Simulation summary

crystal & symmetry & system & theory & remark & specific surface energy [J m-2] \\
\hline
Bi2SiTi4 & I4/mcm, tetragonal & (101) surface plane, 8.9-Å-thick slab & optB88-vdW & doubtful: it includes the strain energy of another functional's geometry & 1.56 \\
AuPd2Pt & C2/m, monoclinic & (11-20) surface plane, 8.3-Å-thick slab & hybrid DFT (HSE06) & doubtful: it includes the strain energy of another functional's geometry & 1.54 \\